r²SCAN+U gives Ni₃MgNa₂O₈ (space group C2/m) a Γ_4ph/Γ_total of heat-carrying phonons at 300 K (r2SCAN+U, BTE) of 14 %, a r2SCAN+U Boltzmann-transport lattice thermal conductivity κl along the highest-κ direction at 300 K of 14.61 W m⁻¹ K⁻¹, a phonon mean free path at 50% cumulative lattice thermal conductivity at 300 K (BTE, r2SCAN+U) of 21.1 nm and a r2SCAN+U BTE mean phonon thermal conductivity at 300 K neglecting phonon-isotope scattering of 10.91 W m⁻¹ K⁻¹.

r²SCAN+U gives AlCoAc₂O₆ (space group Fm3̄m) (temperature: 300) a Γ_4ph/Γ_total of heat-carrying phonons at 300 K (r2SCAN+U, BTE) of 5 % and a phonon mean free path at 50% cumulative lattice thermal conductivity at 300 K (BTE, r2SCAN+U) of 37.3 nm.